HISS run on self-trapped holes (peroxide, charge state +2) in amorphous In-Ga-O (In:Ga = 1:1), Fermi level at the conduction band minimum, against the perfect film (remark: a learned potential made the glass; not checked against measurements, and a related check on crystals missed) finished: standard deviation over sites at the top of the valence band of the formation energy (charge +2) = 0.57 eV
HISS run on self-trapped holes (a peroxide at charge +2) in amorphous InGaZnO4 of low density (5.24 g/cm³), Fermi level at the conduction band minimum, against the perfect film (remark: a learned potential made the glass; not checked against measurements, and a related check on crystals missed) finished: standard deviation over sites at the top of the valence band of the formation energy (charge +2) = 0.45 eV